r2SCAN+D3(BJ) predicts that CuSnO2 in C2/m has a lattice constant a of 10.66 Å, a lattice constant b of 5.319 Å, a lattice constant c of 5.403 Å, a density of 5.390 g/cm³, a mean distance to the nearest neighbour of 2.004 Å and a β of the conventional cell of 120.5 °.

DFT-PBEsol gives PtCo3Ni in R3m a lattice constant a of 2.572 Å, a lattice constant c of 30.52 Å, a density of 12.27 g/cm³, a mean distance to the nearest neighbour of 2.459 Å, a shortest distance from Ni to its first shell of neighbours of 2.434 Å and a longest distance from Ni to its first shell of neighbours of 2.649 Å.